Calculated properties

crystal  symmetry  theory  bulk elastic modulus [GPa]  experiment
Li4Ni3Ti3Nb2O16  P1  r²SCAN+U  117  -
CdGaSbTe  R3m, No. 160  r²SCAN+rVV10  48  -
YCuSi  P63/mmc  r2SCAN  101  -
Zr₄GaN₂  Cmcm, No. 63  r2SCAN  176  -
As₂O₅  P2₁2₁2₁, No. 19  r²SCAN+rVV10  98  bulk modulus = 78.1 GPa
langasite-type Sr₃Fe₃SbSi₂O₁₄  -  r²SCAN+U  102  -
C15b YMgNi₄  -  r2SCAN  134  -
YCrTeO₆  P3̄1c, No. 163  r²SCAN+U  162  -